Simulation summary

crystal & symmetry & system & theory & calculated min. direct gap [eV] & experiment \\
\hline
Li2CdCl2Br2 & #65 & lattice fixed to that of Li2MgCl2Br2 & r2SCAN & 3.853 & - \\
MgO & Fm-3m & - & DD-RSH-CAM & 8.497 & band gap = 7.8 eV (direct) \\
LaIrSi & P4/nmm & - & MN12-SX & 0.694 & - \\
half-Heusler HfPtGe & F-43m & at 10 GPa & ωB97X & 6.918 & - \\